Simulation summary

| Crystal | Symmetry | System | Method | Remark | Result |
|---|---|---|---|---|---|
| gaseous CH3CHP(O)(OH)2 | - | - | ωB97M-V//ωB97X-D3(BJ) | not checked against measurements | adiabatic ionisation energy to the rearranged cation 6.30 eV |
| ZnMe2 adsorbed on bare W(110) | - | coverage 0.88 per nm², intact | r2SCAN+rVV10 | at best metastable, as a reacted form is lower in r2SCAN+rVV10 | E_def(surface) 0.18 eV; adsorbate deformation energy 0.61 eV; interaction energy of the strained adsorbate and surface in the distortion/interaction analysis -2.53 eV; nonlocal dispersion contribution to the adsorption energy -0.46 eV |
| gas-phase DEA channel In(SH) + e⁻ → In⁻ + SH | - | - | B2GP-PLYP-D3(BJ)//ωB97X-D3(BJ) | not checked against measurements; an atom's spin-orbit lowering may be too small | 0 K thermochemical limit for the reaction 3.00 eV |
| La-doped wurtzite GaN with La on 16.7% of cation sites | - | (0001) film at -2% biaxial strain, one quasi-random Ga40La8N48 cell, lowest unconstrained path found for polarization reversal in 48 formula units | r2SCAN+rVV10 | not checked against measurements | activation barrier for ferroelectric switching 71.7 meV per formula unit |
| bixbyite In2O3 | Ia-3, No. 206 | Cu in an interstitial position, charge +1, no free-carrier scattering, 1e20 defects/cm³ | r2SCAN + T-matrix and Boltzmann transport | this method missed its lab check on dopants that give free carriers; the defect's scattering is probably a little low; rough, as an atom is too loosely held to be harmonic | mean inverse phonon lifetime at 0.5 THz from defect-induced force-constant changes alone 0.70 ns⁻¹; mean inverse phonon lifetime at 1 THz from defect-induced force-constant changes alone 19 ns⁻¹; mean inverse phonon lifetime at 1.5 THz from defect-induced force-constant changes alone 190 ns⁻¹; mean inverse phonon lifetime at 2 THz from defect-induced force-constant changes alone 220 ns⁻¹; mean inverse phonon lifetime at 3 THz from defect-induced force-constant changes alone 100 ns⁻¹; mean inverse phonon lifetime at 4 THz from defect-induced force-constant changes alone 73 ns⁻¹ |
| InP | F-43m | 30° Shockley partial, Burgers vector 1/6⟨112⟩, line along ⟨110⟩, glide plane (111), core structure: glide set, with its core atoms paired along the line, dipole array with cores 20 Å apart | r²SCAN | not checked against measurements | shortest In-P bond length at the P core 2.51 Å; max. In-P bond length, P core 2.68 Å; homonuclear P-P bond length, P core 2.24 Å |
| wet-etch step in which HF in water breaks the Al-N bond of the AlN cluster model Al(OH)2(H2O)-NHAl(OH)2(H2O) | - | 3 further explicit waters, etchant at 1 mol/L, a path on which the metal first binds the new group | ωB97M-V/SMD//B3LYP-D4 | this method missed its lab check; the metal has fewer neighbors than in many solids, so may react far more easily than its film; the metal may hold too few waters; ωB97M-V's barriers on metals are below measured ones; forms with a further bridge, which can be much lower, were left out | maximum Gibbs energy rise from the reactants or any minimum to a later transition state at 25 °C 45.8 kJ/mol; log10 of the per-bond transition state theory rate in s⁻¹ at 25 °C in 1 M etchant 4.8 |
| GaN:Mg (P63mc, [Mg] = 1.2×10²¹ cm⁻³, 2.78% of Ga sites) | - | periodic array of neutral dopants, at the undoped r2SCAN lattice, no spin-orbit coupling | TASK on r2SCAN geometries | not checked against measurements | theoretical undoped host band gap 2.987 eV |
| the reaction Ni(tmeda)Cl2* + Al(C2H5)2* → Ni(tmeda)Cl* + Al(C2H5)2Cl* on Al/Ni-terminated NiAl(110) | - | tmeda: tetramethylethylenediamine | rev-vdW-DF2 | this method missed its lab check; further bonds break past the saddle | ETS − EIS, with the reactants adsorbed separately as the initial state 0.21 eV |
| Nb-substituted 2H-WSe2 (P63/mmc, 4.17% of W replaced, N_Nb = 6.7×10²⁰ cm⁻³) | - | bulk layered crystal, periodic array of neutral dopants, at the undoped r2SCAN+rVV10 lattice, no spin-orbit coupling | TASK on r2SCAN+rVV10 geometries | not checked against measurements | rigid-band EV − EF of the undoped host at the same hole density 0.300 eV; density of states at EF with the host bands unperturbed and EF shifted to give the same hole concentration 5.4e+21 per eV per cm³ |
| wurtzite Al0.67Sc0.33N with Ti on 8.33% of the cation sites and C on 8.33% of the anion sites | - | stress-free, one quasi-random Al28Sc16Ti4C4N44 cell, single domain | r2SCAN+rVV10 | this method missed its lab check | 33 component of the piezoelectric strain tensor d 32.0 pm/V; 31 component of the piezoelectric strain tensor d -11.1 pm/V; 15 component of the piezoelectric strain tensor d -1.7 pm/V; effective d33,f of a film clamped by its substrate, along c 15.73 pm/V |
| otherwise H-terminated Ge(001)-2×1 with +1.5% in-plane strain | - | reaction Cl* + H* → HCl(g) (recombinative desorption) at neighbouring atoms of two dimers in one row (Ge-Cl and Ge-H), 2.64 nm² cell | HSE06-D3(BJ)//r2SCAN+rVV10 with a ωB97M-V cluster correction | not checked against measurements | reaction energy to the separated products 2.46 eV |
| monoclinic As2Se3 | C2/m, No. 12 | Na in an interstitial position | DD-RSH-CAM | a lower state may be missing; this method missed its lab check | highest stable charge q 1 e; minimum stable charge state 0.00 e |
| an O vacancy with added S near the interface of amorphous Al2O3 on amorphous InGaZnO4 | - | 0.6 Å into the amorphous Al2O3 from interface 1 | HISS | one site in one model; a metastable level in HSE06; the passivant doesn't stay bonded at the defect; includes a wider rearrangement of the stack; the same calculation in HSE06 missed its lab check | thermodynamic charge-state transition energy (+3/+2) measured from the valence band top of amorphous InGaZnO4 1.49 eV |
| NH3-induced Al–O bond scission in Al(OH)2(H2O)-OSi(OH)3 (a cluster representing aluminum silicate) in water | - | 3 further explicit waters, etchant at 1 mol/L, a path on which the metal first binds the new group | r2SCAN-D4/SMD//B3LYP-D4 | this method missed its lab check; the metal has fewer neighbors than in many solids, so may react far more easily than its film; the metal may hold too few waters; ωB97M-V's barriers on metals are below measured ones; forms with a further bridge, which can be much lower, were left out | maximum Gibbs energy rise from the reactants or any minimum to a later transition state at 25 °C 51.6 kJ/mol; log10 of the per-bond transition state theory rate in s⁻¹ at 25 °C in 1 M etchant 3.7 |
| splitting of molecularly adsorbed P2 into 2 P adatoms on Al/Co-terminated CoAl(110) | - | - | optB88-vdW//rev-vdW-DF2 | not checked against measurements | surface reaction energy ΔE, each adsorbate in its own cell -0.76 eV |
| reaction Rh(acac)3* → Rh(CH3C(O)CHC(CH2)O)(acac)2* + H* on Rh(111) precovered with 23.5 B per nm² | - | 1.57 nm² cell, acac: acetylacetonate | harmonic transition-state theory on RPBE//rev-vdW-DF2 | the surface itself rearranges; the layer has a lower arrangement that the search missed; the search may have missed a lower arrangement of the layer; the reactant is unbound in this method, so this means little | log10(k1/s⁻¹), forward step, T = 200 °C -0.3; log10(k1/s⁻¹), forward step, T = 300 °C 1.9; log10(k1/s⁻¹), forward step, T = 400 °C 3.5 |
| γ-InSe | R3m, No. 160 | Si in an interstitial position, in the growth that favours it most, with chemical potentials relative to the elements of 0 eV for Si | r2SCAN+rVV10 with HSE06 band edges | a lower state may be missing; an unsure finite-size correction; not checked against measurements | energy of formation for net charge +3 with the electron chemical potential at the VBM 2.52 eV |
| bare Mo(110) | - | surface Mo atom (bonded to 10 Mo, and to O and C of the adsorbate; 0.1 Å above the adsorbate-free surface's top heavy atom; one of 3 alike) beside reacted tricarbonyl(2,3-dimethylbutadiene)ruthenium (split into C8H10O2Ru (on Mo) and CO (on Mo)), coverage 0.89 per nm² | r2SCAN ΔSCF on r2SCAN+rVV10 geometries | its lab check passed, but had no case like this; other products may be lower | Mo 3d5/2 core-level binding energy relative to EF (calibrated against one experimental peak) 228.02 eV; Mo 3d5/2 binding energy shift relative to the substrate peak 0.13 eV; Mo 3d5/2 initial-state shift vs. the substrate line 0.24 eV; final-state contribution to the Mo 3d5/2 core-level shift relative to the substrate peak -0.11 eV |
| non-crystalline InGaZnO4 formed by cooling at 270 kelvin per picosecond | - | Ga atom (neighbours O at 1.82, 1.84 and 1.88 Å; nearest metal Zn at 3.00 Å; 1.6 Å from the defect) with the most spin in its sphere at an O vacancy (charge +1; the missing O was bonded to 1 Ga and 2 Zn; nearest metals Ga at 1.6 Å, Zn at 2.0 Å, Zn at 2.4 Å, Ga at 2.7 Å and Ga at 2.7 Å) | HSE06 on r2SCAN geometries | a learned potential made the glass; this form is never the stable one in HSE06 | atomic s spin population ρs in the PAW sphere 0.104 electrons; α minus β p-electron population in the atom's PAW sphere 0.106 electrons; d component of the site-projected spin magnetisation (PAW sphere) 0.011 electrons |
| cubic Al3Li | Pm-3m, No. 221 | 0.2 at.% excess Li | PBEsol + transition-state theory with r2SCAN vibrations | the same calculation in r2SCAN missed its lab check on diffusion in compounds; a lower path may exist | Ea(Df.u., 300 °C) for net transport of whole formula units, non-tracer 1.76 eV; log10 of the mass-transport (not tracer) diffusion coefficient of whole formula units in cm²/s at 100 °C -23.9; log10 of the mass-transport (not tracer) diffusion coefficient of whole formula units in cm²/s at 300 °C -16.0; log10 of the mass-transport (not tracer) diffusion coefficient of whole formula units in cm²/s at 400 °C -13.7 |
| isolated slab with 6 metal-atom layers built from bulk antipolar Pbca Hf0.5Zr0.5O2 in the (010) orientation | - | indexed on a 10.0 × 5.2 × 5.1 Å cell, Hf and Zr in alternate planes, with 2 H2O taken up on each face per 51 Å² cell | LDA on r2SCAN+rVV10 geometries | not checked against measurements | E − E_ref (ref.: bulk monoclinic P21/c with isolated H2O at 0 K) 114.2 meV per cation; energy of the parent bulk crystal relative to the bulk monoclinic (P21/c) phase 26.8 meV per cation |
| Y–Ag pair (neutral atoms, isolated) | - | lowest electronic state found, head-on collision, by centre-of-mass energy | scalar-relativistic Hartree-Fock | not checked against measurements | turning-point distance for a collision energy of 1 eV 2.341 Å; turning-point distance for a collision energy of 3 eV 2.096 Å; turning-point distance for a collision energy of 10 eV 1.754 Å; turning-point distance for a collision energy of 30 eV 1.453 Å; turning-point distance for a collision energy of 100 eV 1.159 Å; turning-point distance for a collision energy of 300 eV 0.920 Å |
| ligand exchange [Pb(H2O)6]²⁺ + CH2N5⁻ ⇄ [Pb(CH2N5)(H2O)4]⁺ + 2 H2O in aqueous medium | - | ligand, in any protonation state: 5-aminotetrazolate | r2SCAN-D4/SMD//B3LYP-D4 with 12 explicit outer waters | the same calculation in ωB97M-V/SMD missed its lab check; the method's mean absolute error on like measurements is 1.9 log units | log10 of the association constant at 25 °C 2.5 |